Compound  Space group  Case  Theory  Work function [eV]  measured
WMoSi4  -  (100) film, about 8 Å thick ({001} on the underlying tetragonal axes)  DFT (LDA)  4.5  -
orthorhombic NiSi  Pmmn  (001)-oriented surface, 9.4-Å-thick slab  DFT (PBEsol)  4.6  NiSi (Pnma): work function 4.84 eV (approximate value)
rock-salt ScN  -  (001)-oriented surface, 18.1-Å-thick slab  DFT (PBE)  3.6  -
rhombohedral NiFe  R-3m  (10-10)-oriented surface, 3.6-Å-thick slab  DFT (LDA)  4.6  -
tetragonal BaPtSi3  I4mm  (100)-oriented surface, 8.8-Å-thick slab  DFT (PBEsol)  3.7  -
Ti2NbCN2  Imm2  (010) surface, 8.6 Å film  DFT (r2SCAN)  3.0  -
tetragonal Nb3MoCN2  I4mm  (100)-oriented surface, 6.5-Å-thick slab  DFT (PBEsol)  3.7  -
tetragonal YAg2  I4/mmm  (100)-oriented surface, 9.1-Å-thick slab  DFT (LDA)  3.8  -